{"formula": "tetragonal zirconia", "case": "(100) surface, 5.4 Å film", "expt.": "ZrO2 (phase not stated): electron affinity = 2.4 eV", "xc": "GGA-PBE", "electron affinity χ [eV]": 2.1}
{"formula": "PbHCl", "sg": "P63/mmc", "case": "(11-20) surface, 3.9 Å film", "xc": "GGA-PBEsol", "film thickness measured between the outermost atomic centers [Å]": 1.714, "separation of the closest pair of atoms [Å]": 1.939}
{"formula": "PtFe", "case": "slab cut parallel to the (110) plane, about 8 Å thick, with Ru for the outermost Fe", "xc": "r²SCAN", "density of states within about 0.2 eV of the Fermi energy [states/eV per atom]": 0.725, "spin polarization around the Fermi energy [%]": -15.88, "largest single-site spin moment (m_max) [Bohr magnetons]": 3.209}
{"formula": "TaVO4", "sg": "Cmmm", "case": "(100) surface, 6.6 Å film", "xc": "GGA-PBEsol", "remark": "doubtful: differences from other cells or methods may come from unequal k-meshes, smearings or other settings", "largest single-site spin moment (m_max) [Bohr magnetons]": 1.086}